Computed values

Task: estimate the hybrid DFT (HSE06) result for the Sr₄IrPd (001) surface in C2/c (9.6 Å film).
Answer: WF 2.5 eV

Q: What does WC give for the (10-10) surface of Sr3InO in P63/mmc (12.6 Å film)?
A: The WF is 2.1 eV.